First-principles data

- cubic Pt(100) covered by TiO₂(112) [I4₁/amd]: r2SCAN+rVV10 (remark: this method missed its lab check) out-of-plane electronic dielectric constant of the film 6.00
- F-43m GaSb(100) on P-4m2 InGaSb2(001) [zincblende (100)], fit 4: r2SCAN+rVV10 with dielectric-dependent hybrid r2SCAN band edges (remark: not checked against measurements) hole barrier from GaSb into InGaSb₂ -0.11 eV, electron barrier from InGaSb₂ into GaSb 0.41 eV